Simulation summary

r²SCAN run on Mn₂Au [No. 139] finished: density = 10.88 g/cm³, formation energy ΔE_cp relative to the most competing phases = -74 meV atom⁻¹, atomization energy per atom = 3.64 eV per atom, Fermi-level density of states = 0.24 per eV per atom